Calculated properties

When NiCuAl2 in P4/mmm (on the lattice of NiPtAl2) is calculated with BEEF-vdW, the magnetic moment per atom is 0.0 μ_B/atom.

We ran DFT (PBEsol) on CuNiCo4 in F-43m and found that its magnetic moment per atom is 1.3 μ_B/atom.